r2SCAN+rVV10 with HSE06 band edges gives TiB(001) [Pnma] on top of CdZnTe₂(112) [P4̄m2] [zincblende (110)] (remark: this method failed a lab check: a barrier's change between two metals on one substrate) an electron barrier of 0.433 eV and a hole barrier of 1.10 eV.
r2SCAN+rVV10 with HSE06 band edges predicts that Fm-3m Rb2O(110) on F-43m AlP(110) has a valence offset (film less substrate) of 1.34 eV and a conduction offset (film less substrate) of 1.82 eV.
r2SCAN+rVV10 with HSE06 band edges predicts that R-3m Bi(01-12) on P3221 SiO2(01-11) (remark: this method failed a lab check: a barrier's change between two metals on one substrate) has an electron barrier of 3.72 eV and a hole barrier of 4.14 eV.
r2SCAN+rVV10 gives Ca₃GeO(121) [Imma] grown on SnO₂(110) [P4₂/mnm] a work of separation of 1.88 J/m², a shortest distance across of 2.29 Å and an interface dipole of -3.58 eV.
r2SCAN+rVV10 predicts that TaS₂(0001) [P6₃/mmc] grown on MoN(112̄0) [P6₃mc] has a work of separation of 1.75 J/m², a shortest distance across of 2.40 Å and a contact potential of 1.98 eV.
r2SCAN+rVV10 predicts that K₂SO₄(001) [Pnma] grown on K₂HgO₂(101) [I4/mmm] has a work of separation of 0.557 J/m², a shortest distance across of 2.63 Å and an interface dipole of 0.178 eV.
r2SCAN+rVV10 with HSE06 band edges predicts that R-3c Ga2O3(01-12) on Pcca BiGaO3(001) has a valence offset (film less substrate) of -2.62 eV and a conduction offset (film less substrate) of -0.922 eV.
HSE06+SOC gives the ZnₓCd₁₋ₓSe (x = 0.5)–CdS heterointerface grown on Zn₀.₇₅Cd₀.₂₅Se(001) an electron barrier from the first layer into the second of -0.261 eV, a hole barrier from the first layer into the second of 0.613 eV, a calculated first layer's gap of 1.73 eV and a calculated second layer's gap of 2.08 eV.
r2SCAN+rVV10 with HSE06 band edges gives the Bi₂O₂Te(103) [I4/mmm]/InGaP₂(100) [P4̄m2] [zincblende (110)] interface a valence offset (film less substrate) of 0.364 eV and a conduction offset (film less substrate) of -1.22 eV.
HSE06 with r2SCAN's spin-orbit shift gives MoSeS on PtSeS a calculated lower sheet's gap of 2.11 eV and a calculated upper sheet's gap of 1.94 eV.
r2SCAN+rVV10 with HSE06 band edges gives the CuCrO₂(11̄02) [R3̄m]/LiAlGe(100) [F4̄3m] interface a valence offset (film less substrate) of -1.95 eV and a conduction offset (film less substrate) of 0.982 eV.
r2SCAN+rVV10 predicts that CuAu₃(100) [Pm3̄m] grown on AgInTe₂(001) [I4̄2d] has a shortest distance across of 2.57 Å and an interface dipole of -0.598 eV.